{"formula": "NH-covered Hf/N-terminated HfN(100)", "case": "surface cell area 1.03 nm²", "xc": "optB88-vdW//rev-vdW-DF2", "remark": "not checked against measurements; the program warned about an electronic state", "E_form per adsorbate (mean, 1.0 nm⁻², reference states NH3(g), H2(g)) [eV]": -0.34}
{"formula": "reaction GeH(GeH3)(OH)-GeH3 + HF2⁻ (Ge-Ge cleavage, aqueous, Ge cluster model)", "case": "adduct-free direct pathway, 1 M etchant, 3 added explicit waters", "xc": "LC-ωPBE-D3(BJ)/SMD//B3LYP-D4", "remark": "this method missed its lab check", "Gibbs free energy of the reactant complex relative to the separated reactants at 25 °C [kJ/mol]": 25.3, "TS1 Gibbs energy minus the sum of the isolated reactant Gibbs energies (Ge-F formation, Ge-Ge scission, T = 25 °C) [kJ/mol]": 136.8, "Gibbs free energy of the intermediate (bond cleaved, new group on the central atom) relative to the separated reactants at 25 °C [kJ/mol]": 130.8, "ΔG‡ of TS2 (2 H transfers) measured from the separated reactants at 25 °C [kJ/mol]": 136.1, "ΔG of the product complex vs. separated reactants (25 °C) [kJ/mol]": 7.6}
{"formula": "Cu", "sg": "Fm-3m", "case": "[100] tensile test at a constant confining pressure of 8 GPa, other stresses relaxed, stress and strain measured from the hydrostatically compressed state", "xc": "DFT (r2SCAN)", "interatomic distance for the most elongated Cu–Cu neighbor pair under 0% tensile strain [Å]": 2.490, "interatomic distance for the most elongated Cu–Cu neighbor pair under 1% tensile strain [Å]": 2.497, "interatomic distance for the most elongated Cu–Cu neighbor pair under 2.5% tensile strain [Å]": 2.509, "interatomic distance for the most elongated Cu–Cu neighbor pair under 5% tensile strain [Å]": 2.530, "interatomic distance for the most elongated Cu–Cu neighbor pair under 7.5% tensile strain [Å]": 2.553}
{"formula": "added Mg atom in a-SiBCN (8% H)", "case": "Fermi level in the centre of the gap", "xc": "DD-PBE0 on r²SCAN geometries", "remark": "not checked against measurements; the glass is a bond-switching model; no lower charge was tried; the guest binds to a flaw of the glass in some cells", "q of the most stable charge state [e]": 0.00}